r2SCAN, from the optical spectrum predicts that orthorhombic Mn5GeSi2 [Amm2] has a plasma energy of the free electrons of 3.14 eV.